We ran G0W0 from r2SCAN on NaIr4Sb12 (Im-3) and found that its excited-electron lifetime at 2 eV from one-shot GW is 8.4 fs, its inelastic mean free path (IMFP) of 2 eV electrons from G₀W₀ is 3.3 nm, its inelastic mean free path (IMFP) of 5 eV electrons from G₀W₀ is 1.2 nm, its G0W0 quasiparticle lifetime of holes 2 eV below the Fermi level is 12.9 fs and its inelastic scattering length of holes at 2 eV in the G0W0 approximation is 3.5 nm.
When Nb3Mo (Fm-3m) is calculated with G0W0 from r2SCAN, the excited-electron lifetime at 2 eV from one-shot GW is 10.6 fs, the inelastic mean free path (IMFP) of 2 eV electrons from G₀W₀ is 6.4 nm, the inelastic mean free path (IMFP) of 5 eV electrons from G₀W₀ is 0.9 nm, the G0W0 quasiparticle lifetime of holes 2 eV below the Fermi level is 4.1 fs and the inelastic scattering length of holes at 2 eV in the G0W0 approximation is 1.4 nm.
We ran G0W0 from r2SCAN on TaGa (P4/mmm) and found that its excited-electron lifetime at 2 eV from one-shot GW is 7.4 fs, its inelastic mean free path (IMFP) of 2 eV electrons from G₀W₀ is 4.6 nm, its inelastic mean free path (IMFP) of 5 eV electrons from G₀W₀ is 1.4 nm, its G0W0 quasiparticle lifetime of holes 2 eV below the Fermi level is 9.3 fs and its inelastic scattering length of holes at 2 eV in the G0W0 approximation is 4.9 nm.
When Sc₃Te₂S₂ (C2/m, No. 12) is calculated with G0W0 from r2SCAN, the excited-electron lifetime at 2 eV from one-shot GW is 2.2 fs, the inelastic mean free path (IMFP) of 2 eV electrons from G₀W₀ is 0.3 nm, the inelastic mean free path (IMFP) of 5 eV electrons from G₀W₀ is 0.76 nm, the G0W0 quasiparticle lifetime of holes 2 eV below the Fermi level is 9.4 fs and the inelastic scattering length of holes at 2 eV in the G0W0 approximation is 3.2 nm.
We ran G0W0 from r2SCAN on Sc2PdAl (Fm-3m) and found that its excited-electron lifetime at 2 eV from one-shot GW is 3.8 fs, its inelastic mean free path (IMFP) of 2 eV electrons from G₀W₀ is 1.1 nm, its inelastic mean free path (IMFP) of 5 eV electrons from G₀W₀ is 0.4 nm, its G0W0 quasiparticle lifetime of holes 2 eV below the Fermi level is 3.4 fs and its inelastic scattering length of holes at 2 eV in the G0W0 approximation is 1.8 nm.
We ran G0W0 from r2SCAN on YZnSn (P63/mmc) and found that its excited-electron lifetime at 2 eV from one-shot GW is 13.3 fs, its inelastic mean free path (IMFP) of 2 eV electrons from G₀W₀ is 5.0 nm, its inelastic mean free path (IMFP) of 5 eV electrons from G₀W₀ is 1.0 nm, its G0W0 quasiparticle lifetime of holes 2 eV below the Fermi level is 13.3 fs and its inelastic scattering length of holes at 2 eV in the G0W0 approximation is 5.9 nm.
We ran G0W0 from r2SCAN on moncheite (PtTe₂) and found that its excited-electron lifetime at 2 eV from one-shot GW is 5.2 fs, its inelastic mean free path (IMFP) of 2 eV electrons from G₀W₀ is 3.4 nm, its inelastic mean free path (IMFP) of 5 eV electrons from G₀W₀ is 2.4 nm, its G0W0 quasiparticle lifetime of holes 2 eV below the Fermi level is 10.5 fs and its inelastic scattering length of holes at 2 eV in the G0W0 approximation is 6.8 nm.
We ran G0W0 from r2SCAN on La₄Sb₃S (P2/c, No. 13) and found that its excited-electron lifetime at 2 eV from one-shot GW is 9.1 fs, its inelastic mean free path (IMFP) of 2 eV electrons from G₀W₀ is 0.3 nm, its inelastic mean free path (IMFP) of 5 eV electrons from G₀W₀ is 0.5 nm, its G0W0 quasiparticle lifetime of holes 2 eV below the Fermi level is 8.8 fs and its inelastic scattering length of holes at 2 eV in the G0W0 approximation is 1.67 nm.
We ran G0W0 from r2SCAN on Sc₄SiN₃ (P6₃/mmc, No. 194) and found that its excited-electron lifetime at 2 eV from one-shot GW is 6.3 fs, its inelastic mean free path (IMFP) of 2 eV electrons from G₀W₀ is 1.9 nm, its inelastic mean free path (IMFP) of 5 eV electrons from G₀W₀ is 0.4 nm, its G0W0 quasiparticle lifetime of holes 2 eV below the Fermi level is 15.4 fs and its inelastic scattering length of holes at 2 eV in the G0W0 approximation is 3.5 nm.
We ran G0W0 from r2SCAN on YAl₂Ge₂ (P3̄m1, No. 164) and found that its excited-electron lifetime at 2 eV from one-shot GW is 7.2 fs, its inelastic mean free path (IMFP) of 2 eV electrons from G₀W₀ is 4.5 nm, its inelastic mean free path (IMFP) of 5 eV electrons from G₀W₀ is 1.24 nm, its G0W0 quasiparticle lifetime of holes 2 eV below the Fermi level is 17.5 fs and its inelastic scattering length of holes at 2 eV in the G0W0 approximation is 10.0 nm.
We ran G0W0 from r2SCAN on ScAg2In (Fm-3m) and found that its excited-electron lifetime at 2 eV from one-shot GW is 6.0 fs, its inelastic mean free path (IMFP) of 2 eV electrons from G₀W₀ is 1.4 nm, its inelastic mean free path (IMFP) of 5 eV electrons from G₀W₀ is 0.52 nm, its G0W0 quasiparticle lifetime of holes 2 eV below the Fermi level is 5.8 fs and its inelastic scattering length of holes at 2 eV in the G0W0 approximation is 5.5 nm.
We ran G0W0 from r2SCAN on PdSnAs (P2₁/c, No. 14) and found that its excited-electron lifetime at 2 eV from one-shot GW is 10.9 fs, its inelastic mean free path (IMFP) of 2 eV electrons from G₀W₀ is 5.5 nm, its inelastic mean free path (IMFP) of 5 eV electrons from G₀W₀ is 1.3 nm, its G0W0 quasiparticle lifetime of holes 2 eV below the Fermi level is 8.6 fs and its inelastic scattering length of holes at 2 eV in the G0W0 approximation is 3.2 nm.